Simulation summary

| Formula | Functional | Mean electron mass [m_e] | expt. |
|---|---|---|---|
| open-framework silicon (Si24) | DFT-PBEsol | 0.27 | Si (phase not stated): electron mass = 0.19 m_e (lowest value of the anisotropic mass) |